Calculated properties

TlSbO3 [R-3], lattice fixed to that of KSbO3; r2SCAN; calculated Eg^dir: 2.197 eV
hexagonal BaTiO3 [P63/mmc]; r2SCAN; calculated Eg^dir: 2.238 eV; vs expt.: BaTiO3 (tetragonal, P4mm): smallest direct gap = 3.05 eV (single crystal, 298 K, from k^2 extrapolation, optical absorption edge)